{"formula": "Cu₆FeSnS₈", "sg": "F4̄3m, #216", "xc": "DFT-r2SCAN", "bulk elastic modulus [GPa]": 83}
{"formula": "CuMg2InS4", "sg": "Pmn21", "xc": "r2SCAN+rVV10", "bulk elastic modulus [GPa]": 67}